Computed values

ordered WS<sub>1.5</sub>Se<sub>0.5</sub> (Cm, No. 8)
functional: PBE+D3(BJ)
cell length a: 12.43 Å
b-axis lattice constant: 3.189 Å
unit-cell parameter c: 5.518 Å
density: 8.335 g/cc
mean nearest-neighbour (NN) spacing: 2.427 Å
interaxial angle β in the conventional cell: 98.40 degrees

WSiC<sub>2</sub> (P3m1, No. 156), (11-20) slab, t<sub>film</sub> = 9.3 Å
functional: PET-OMat-S (machine-learned potential)
surface energy: 1.85 J/m2

TaSeSI<sub>2</sub>, nanosheet
functional: LDA+SOC
EA: 3.87 eV

LiZn, (111) surface slab, ca. 11 Å thick, outermost lithium exchanged for cadmium
functional: GGA-PBE
N(E) within ~0.2 eV of E<sub>F</sub>: 0.375 states/eV per atom